DFT results

Compound & Symmetry & System & Functional & Remark & Result \\
\hline
CaIn2SiO6 & Cc & at 6 GPa & HSE06 hybrid DFT & - & computed direct band gap 3.964 eV \\
Ag3POTe3 & Cm, monoclinic & - & r2SCAN meta-GGA & - & computed direct band gap 0.708 eV \\
PtZrSe3Te & Pm, monoclinic & uniaxially strained by +1.5% along [001], zero transverse strain & HSE06 hybrid DFT & doubtful & computed direct band gap 0.362 eV \\
TiSn3O8 & Immm, orthorhombic & +2% (001) biaxial strain & HSE06 hybrid DFT & - & computed direct band gap 3.438 eV; direction-averaged hole mass m_h (harmonic mean) 1.567 mₑ; ⟨σ_∥⟩ (tension positive) 10.46 GPa \\
KInTe & Cmcm, orthorhombic & - & r2SCAN meta-GGA & doubtful: the gap is so narrow that the bands may be crossed or inverted & computed direct band gap 0.058 eV \\
AuScSe2 & P3m1, trigonal & lattice parameters set to AgScSe2 values & DD-RSH-CAM & - & computed direct band gap 1.624 eV \\
BaPb2Te3 & P-3m1 & +1% biaxial strain in the (0001) plane & GLLB-SC & - & computed direct band gap 2.294 eV \\
Te2O2SeS & Pm, monoclinic & +1% (001) biaxial strain & CAM-B3LYP & - & computed direct band gap 4.898 eV; median of the energy distribution of optical transitions 7.636 eV \\
NaMg2AlSeS3 & Cm, monoclinic & -1% (010) biaxial strain & mTASK & - & computed direct band gap 6.004 eV \\
9R-BaSiO3 & - & -1.5% (0001) biaxial strain & r2SCAN meta-GGA & - & computed direct band gap 4.931 eV \\
C7H7ClN2O & P-1, triclinic & - & HSE06+D3(BJ) & - & computed direct band gap 3.829 eV \\
In2Ga2Te3S3 & Cm, monoclinic & - & rev-vdW-DF2 & doubtful: the gap is so narrow that the bands may be crossed or inverted & computed direct band gap 0.129 eV \\